DFT results

PBEsol0 run on CuOCl (space group Pna21) finished: calculated smallest direct gap = 0.824 eV
DSH run on CCl3F3Si (space group C2/m), external pressure of 3 GPa finished: calculated smallest direct gap = 10.21 eV
HSE06 run on Sc2GaF9 (space group P-3m1), -2.4% axial strain in the [0001] direction finished: calculated smallest direct gap = 9.058 eV, energy relative to the unstrained cell = 1.994 meV/atom, uniaxial stress, positive in tension = -1.502 GPa
HSE06 run on Cd4HgS4Te (space group Cm), under biaxial strain of +0.8% in the (001) plane finished: calculated smallest direct gap = 1.047 eV, energy relative to the unstrained cell = 0.566 meV/atom, mean in-plane stress, positive in tension = 0.493 GPa